{"formula": "Pt5AgZn6", "sg": "Cmmm", "xc": "r2SCAN meta-GGA", "imaginary part of the dielectric constant due to interband transitions at 3 eV": 9.7, "imaginary part of the dielectric constant due to interband transitions at 5 eV": 7.1}
{"formula": "LaPd9Au3", "sg": "C2/m", "xc": "r2SCAN meta-GGA", "imaginary part of the dielectric constant due to interband transitions at 3 eV": 14, "imaginary part of the dielectric constant due to interband transitions at 5 eV": 5.0}
{"formula": "Fe4Rh5Au", "sg": "P4/mmm", "xc": "r2SCAN meta-GGA", "imaginary part of the dielectric constant due to interband transitions at 0.5 eV": 23, "imaginary part of the dielectric constant due to interband transitions at 0.75 eV": 21, "imaginary part of the dielectric constant due to interband transitions at 1 eV": 29, "imaginary part of the dielectric constant due to interband transitions at 1.25 eV": 37, "imaginary part of the dielectric constant due to interband transitions at 1.5 eV": 34, "imaginary part of the dielectric constant due to interband transitions at 2 eV": 30}
{"formula": "CuGa", "sg": "P6/mmm", "xc": "r2SCAN meta-GGA", "imaginary part of the dielectric constant due to interband transitions at 0.5 eV": 50, "imaginary part of the dielectric constant due to interband transitions at 0.75 eV": 42, "imaginary part of the dielectric constant due to interband transitions at 1 eV": 50, "imaginary part of the dielectric constant due to interband transitions at 1.25 eV": 38, "imaginary part of the dielectric constant due to interband transitions at 1.5 eV": 28, "imaginary part of the dielectric constant due to interband transitions at 2 eV": 24}